Calculated properties

compound; symmetry; theory; result
ScCu6In6; Immm; DFT (r2SCAN); "interband ε2 (0.5 eV) 75; interband ε2 (0.75 eV) 52; interband ε2 (1 eV) 39; interband ε2 (1.25 eV) 30; interband ε2 (1.5 eV) 26; interband ε2 (2 eV) 27"
TmAl3; Pm-3m; DFT (r2SCAN); "interband ε2 (0.5 eV) 4.5; interband ε2 (0.75 eV) 6.8; interband ε2 (1 eV) 12; interband ε2 (1.25 eV) 16; interband ε2 (1.5 eV) 17; interband ε2 (2 eV) 34"
Ru5AlSi4; P4/mmm; DFT (r2SCAN); "interband ε2 (0.5 eV) 33; interband ε2 (0.75 eV) 10; interband ε2 (1 eV) 5.7; interband ε2 (1.25 eV) 7.7; interband ε2 (1.5 eV) 7.1; interband ε2 (2 eV) 8.6"
orthorhombic IrRhZr2Ge2; Pmc21; DFT (r2SCAN); "interband ε2 (0.5 eV) 22; interband ε2 (0.75 eV) 15; interband ε2 (1 eV) 20; interband ε2 (1.25 eV) 30; interband ε2 (1.5 eV) 25; interband ε2 (2 eV) 21"
monoclinic PtBaAs2; Cm; r2SCAN+rVV10; "interband ε2 (3 eV) 11; interband ε2 (5 eV) 7.6"
trigonal BiLa3S2; P-3m1; r2SCAN+rVV10; "interband ε2 (0.5 eV) 31; interband ε2 (0.75 eV) 26; interband ε2 (1 eV) 15; interband ε2 (1.25 eV) 11; interband ε2 (1.5 eV) 8.1; interband ε2 (2 eV) 4.5"
hexagonal In3Pd2Zr3; P-62m; DFT (r2SCAN); "interband ε2 (0.5 eV) 54; interband ε2 (0.75 eV) 28; interband ε2 (1 eV) 30; interband ε2 (1.25 eV) 43; interband ε2 (1.5 eV) 37; interband ε2 (2 eV) 22"
hexagonal AuPt2Mg3Y3; P-62m; DFT (r2SCAN); "interband ε2 (0.5 eV) 78; interband ε2 (0.75 eV) 52; interband ε2 (1 eV) 40; interband ε2 (1.25 eV) 26; interband ε2 (1.5 eV) 14; interband ε2 (2 eV) 20"
orthorhombic Al2Ni8P; Immm; DFT (r2SCAN); "interband ε2 (0.5 eV) 86; interband ε2 (0.75 eV) 53; interband ε2 (1 eV) 44; interband ε2 (1.25 eV) 35; interband ε2 (1.5 eV) 28; interband ε2 (2 eV) 16"
C40 VGe2; P6422; DFT (r2SCAN); "interband ε2 (3 eV) 20; interband ε2 (5 eV) 24"
hexagonal Ir12Ba2Si7; P-6; DFT (r2SCAN); "interband ε2 (0.5 eV) 64; interband ε2 (0.75 eV) 32; interband ε2 (1 eV) 28; interband ε2 (1.25 eV) 30; interband ε2 (1.5 eV) 33; interband ε2 (2 eV) 23"
rhombohedral Cu8PdCa3; R3m; DFT (r2SCAN); "interband ε2 (0.5 eV) 100; interband ε2 (0.75 eV) 60; interband ε2 (1 eV) 45; interband ε2 (1.25 eV) 23; interband ε2 (1.5 eV) 15; interband ε2 (2 eV) 11"
hexagonal Rh6CaGe3Sb; P-6m2; DFT (r2SCAN); "interband ε2 (0.5 eV) 38; interband ε2 (0.75 eV) 33; interband ε2 (1 eV) 35; interband ε2 (1.25 eV) 30; interband ε2 (1.5 eV) 25; interband ε2 (2 eV) 20"
rhombohedral Mo6LaTe8; R-3; r2SCAN+rVV10; "interband ε2 (3 eV) 17; interband ε2 (5 eV) 9.9"
hexagonal InV4C2P; P-6m2; DFT (r2SCAN); "interband ε2 (0.5 eV) 40; interband ε2 (0.75 eV) 27; interband ε2 (1 eV) 29; interband ε2 (1.25 eV) 30; interband ε2 (1.5 eV) 32; interband ε2 (2 eV) 21"
monoclinic Ag3O4; P21/c; DFT (r2SCAN); "interband ε2 (3 eV) 13; interband ε2 (5 eV) 2.0"